Within harmonic transition-state theory on r2SCAN+rVV10//rev-vdW-DF2, the dissociation of adsorbed N₂O into adsorbed NO and N on Cl-precovered Ir(111) (7.8 Cl atoms per nm²) (in-plane cell area 1.03 nm²) (remark: the same calculation in rev-vdW-DF2 missed its lab check on clean surfaces' barriers; the search may have missed a lower arrangement of the layer; an earlier saddle may be higher) is found to have a 200 °C forward rate constant, log10(k/s⁻¹) of -0.6, a 300 °C forward rate constant, log10(k/s⁻¹) of 1.3, a 400 °C forward rate constant, log10(k/s⁻¹) of 2.6 and a log10 of the reactive sticking coefficient at 300 °C, neglecting site blocking by the layer of -11.2.